Computed values

| formula | space group | system | functional | result |
|---|---|---|---|---|
| rutile TiO2 | P42/mnm | Co on Ti's site, charge -2, spin 3/2, about D2h symmetry, nucleus: Co with 6 O at 2.05 to 2.08 Å, part of the defect and with the most spin | PBEsol on HSE06 geometries | Voronoi spin population of the atom 2.498 electrons |
| 4H-SiC | P6_3mc, hexagonal | defect pair of a Cl-on-C substitution and a vanadium-on-Si substitution, 4H polytype, charge 0, spin 1, on the quasi-cubic site of C and the quasi-cubic site of Si, about Cs symmetry, nucleus: C with 4 Si at 1.87 to 1.89 Å, 4.04 Å from the atom with the most spin, mean of 4 alike | r²SCAN on HSE06 geometries | Voronoi spin population of the atom 0.007 electrons |
| alpha-Ge | - | Fe(i) center, at the measured lattice, charge +1, spin 3/2, about C3v symmetry, nucleus: Ge with 4 Ge at 2.44 to 2.49 Å and 1 Fe at 2.92 Å, 2.92 Å from the atom with the most spin, mean of 3 alike | HSE06 hybrid DFT | Voronoi spin population of the atom -0.019 electrons; spin-up minus spin-down s occupation in the atom's PAW sphere 0.002 electrons; p-projected spin magnetization within the atom's PAW sphere -0.014 electrons; d-orbital spin population in the atom's PAW sphere 0.002 electrons |
| monoclinic HfO2 | P21/c | W on Hf's site next to a vacancy of O, charge -1, spin 3/2, on the O site with 3 Hf at a mean 2.08 Å, about C1 symmetry, nucleus: Hf with 7 O at 2.05 to 2.25 Å, 3.31 Å from the atom with the most spin | PBEsol on HSE06 geometries | Voronoi spin population of the atom 0.025 electrons |